{"compound": "Cs2 Hg2 S3 Sb2 Se3", "space_group": "Cm", "method": "DFT (LDA)", "remark": "doubtful: the cell and its end members may not have kept one structure", "ΔE_mix vs. Cmc21 CsHgSbSe₃ and Cmc21 CsHgSbS₃ [meV per atom]": 13.53}